Simulation summary

Compound  Case  Theory  Remark  O 1s core ionization energy (relative to the vacuum level of the surface with no adsorbate, calibrated using one experimental peak) [eV]  O 1s binding energy shift relative to the substrate peak [eV]
α-cristobalite SiO2(101) with 4.9 single silanols per nm²  O atom (in C10H12HfLaO3; bonded to H and Hf; accepting an H bond from O) of the adsorbed product of the step Hf-O-H* + LaCp3 → Hf-O-La(C5H5)2* + CpH (earlier: HfCl4 binds at O-H and loses Cl as HCl, then H2O replaces the grafted group's Cl with OH, releasing HCl (three times)), coverage 0.61 per nm²  PBEsol ΔSCF on r2SCAN+rVV10 geometries  its lab check passed, but had no case like this; the product may have lower forms  537.68  -0.26
hydroxylated α-Al2O3 (0001) facet with bridge-bonded OH at a surface concentration of 15.3/nm²  surface O atom (bonded to H and Al, and to Sn of the adsorbate; donating 2 H bonds to O; 0.4 Å above the adsorbate-free surface's top heavy atom) beside intact adsorbed SnBr4, θ = 0.73 nm⁻²  HSE06 ΔSCF on r2SCAN+rVV10 geometries  its lab check passed, but had no case like this; a bond of the surface opens  536.36  2.20
hydroxylated monoclinic HfO2(-111) surface (2.3 terminal OH/nm², 2.3 bridging OH/nm²)  O atom (in HMoO3; bonded to H and Mo) of the adsorbed product of the step O-MoO2Cl* + H2O → O-MoO2(OH)* + HCl (earlier: MoO2Cl2 binds at O-H and loses Cl as HCl), θ = 0.76 nm⁻²  PBEsol ΔSCF on r2SCAN+rVV10 geometries  its lab check passed, but had no case like this; the product may have lower forms  537.47  2.12
pristine am-InGaZnO4 surface  O atom (bonded to C; one of 5 alike) of intact adsorbed dicobalt hexacarbonyl tert-butylacetylene, θ = 0.86 nm⁻²  PBEsol ΔSCF on r2SCAN+rVV10 geometries  its lab check passed, but had no case like this; one small patch, and a learned potential made the glass; less sure, as electrons probably drifted into a level that the hole pulls down  539.33  3.25